{"compound": "As2 Ho2 Ni1", "space_group": "P63/mmc", "method": "r2SCAN", "formation energy [eV/atom]": -1.4}